| Compound | System | Theory | Remark | Result |
|---|---|---|---|---|
| clean (110) surface of tungsten | reaction HfCp(NMe2)3 → C11H22HfN3* + H* (by C-H scission; HfCp(NMe2)3 = (cyclopentadienyl)tris(dimethylamido)hafnium) at a full inhibitor layer of butanethiol (bound by BuSH → C4H9S* + ½ H2; 6.1 per nm²), 1.48 nm² supercell, gas pressure 10 Pa | transition-state theory on r2SCAN+rVV10 | not checked against measurements; from a constrained structure, not a true saddle; with estimated vibrations | Arrhenius activation energy for reaction from the adsorbed state (250 °C) 8.58 eV; log10 of the forward prefactor in s⁻¹ at 250 °C, with the adsorbed state as the initial state 8.2; log k (base 10, k in s⁻¹) for the surface reaction from the adsorbed state at 250 °C -74.4; log10 of the reactive sticking probability at 250 °C -89.5 |
| amorphous SiO2 with 4.1 OH per nm² | reaction O-H* + Ru(tmm)(CO)3 → O-Ru(CO)3(tmm·H)* (Ru(tmm)(CO)3 = tricarbonyl(trimethylenemethane)ruthenium) at a full inhibitor layer of octylphosphonic acid (bound by OctPO3H2 + OH* → PC8H18O3* + H2O; 4.1 per nm²), less one molecule per cell,, 1.45 nm² cell, gas at 10 Pa | transition-state theory on rev-vdW-DF2//r2SCAN+rVV10 | not checked against measurements; an unconfirmed saddle; one patch of a glass that a learned potential made; the reference layer relaxed to a lower form; the slab has a lower form; with estimated vibrations | log k (base 10, k in s⁻¹) for the surface reaction from the adsorbed state at 250 °C -7.5 |
| a-HfO2 (6.7 OH/nm²) | reaction Ge2H6 → GeH3* + GeH3*, lateral cell area: 1.19 nm² | rev-vdW-DF2//r2SCAN+rVV10 | not checked against measurements; one patch of a glass that a learned potential made | energy change from isolated reactants to adsorbed products, surface annealed 0.12 eV |
| bare TiN(100) slab | reaction MoO2Br2 → MoO2Br* + Br* at a full inhibitor layer of acetylacetone (enol) (bound by Hacac → C5H7O2* + ½ H2; 3.4 per nm²), less one molecule per cell,, 1.78 nm² supercell, gas pressure 10 Pa | transition-state theory on rev-vdW-DF2//r2SCAN+rVV10 | not checked against measurements; from a constrained structure, not a true saddle; the adsorbed precursor is ionized, so this holds only at about one per cell; the top may be a constrained point on the way into the layer; with estimated vibrations | Arrhenius activation energy for reaction from the adsorbed state (400 °C) 0.22 eV; log k (base 10, k in s⁻¹) for the surface reaction from the adsorbed state at 400 °C 9.8 |
| clean (100) surface of copper | reaction MoCl5 → MoCl4* + Cl* at a full inhibitor layer of butanethiol (bound by BuSH → C4H9S* + ½ H2; 5.9 per nm²), lateral cell area: 1.01 nm² | rev-vdW-DF2//r2SCAN+rVV10 | not checked against measurements; an unconfirmed saddle | TS energy relative to separated reactants 1.10 eV; shift of the transition-state energy by the inhibitor, inhibited less uninhibited surface, each at its best site 4.06 eV |
| clean (0001) surface of ruthenium | reaction [C6H17N2Si]* + Ru(PhEt)(Et-chd) → [C6H17N2Si]Ru(PhEt)* + Et-chd (Ru(PhEt)(Et-chd) = (1-ethyl-1,4-cyclohexadiene)(ethylbenzene)ruthenium) at a full inhibitor layer of bis(dimethylamino)dimethylsilane (bound by SiMe2(NMe2)2 → SiC6H17N2* + ½ H2; 1.9 per nm²), 1.57 nm² supercell, gas pressure 10 Pa | transition-state theory on rev-vdW-DF2//r2SCAN+rVV10 | not checked against measurements; the separated products may be too high; with estimated vibrations | common logarithm of k_des in s⁻¹ for the volatile product at 250 °C 10.0 |
| amorphous Si3N4 with 4.3 NH2 and 4.3 NH per nm², carrying the product of N-H* + MoO2(acac)2 → N-MoO2(acac)* + Hacac | reaction MoO2(acac)* + H2 → MoHO2* + Hacac, lateral cell area: 2.33 nm² | HSE06-D3(BJ)//r2SCAN+rVV10 | not checked against measurements; its edge-sharing tetrahedra may be unusually reactive; one patch of a glass that a learned potential made; the precursor's own reaction is doubtful; the reference surface relaxed to a lower form; the slab has a lower form | barrier height measured from the adsorbed state 1.41 eV; TS energy relative to separated reactants 1.33 eV; E(adsorbed products) − E(separated reactants) 0.91 eV; overall energy change of reaction from isolated reactants to isolated products 1.21 eV; energy required to desorb the gaseous product 0.30 eV |
| clean (110) surface of molybdenum | MoO2Cl2 adsorbed on a full inhibitor layer of benzenethiol (bound by PhSH → C6H5S* + ½ H2; 2.0 per nm²), less one molecule per cell,, lateral cell area: 1.54 nm² | r2SCAN+rVV10 | - | minimum interatomic distance between O of the adsorbed molecule and Mo of the substrate surface 2.10 Å; shortest Mo(molecule)–Mo(surface) distance 2.70 Å; z(Mo, precursor) − z(top heavy atom, undisturbed layer) 0.0 Å; total Bader charge of the adsorbed molecule -1.87 e |
| Si(100)-(2×1) surface with one NH2 and one H per dimer and all NH2 groups aligned on one side of the row | tricarbonyl(trimethylenemethane)ruthenium adsorbed on a full inhibitor layer of butanethiol (bound by BuSH + NH2* → C4H9S* + NH3; 3.4 per nm²), less one molecule per cell,, lateral cell area: 1.18 nm² | r2SCAN+rVV10 | not checked against measurements | energy of molecular adsorption, with negative values meaning bound -0.60 eV |
| θ-TaN(0001) surface with NH at full coverage in place of the next N layer | reaction Mo(CO)6 → Mo(CO)5* + CO, 0.89 nm² supercell, gas pressure 10 Pa | transition-state theory on rev-vdW-DF2//r2SCAN+rVV10 | not checked against measurements; a product has no bond to the surface, and might desorb; a structure isn't fully relaxed; its electronic state is in doubt | k_B T² d ln k_des/dT for the gaseous product at 250 °C 0.10 eV; common logarithm of k_des in s⁻¹ for the volatile product at 250 °C 12.9 |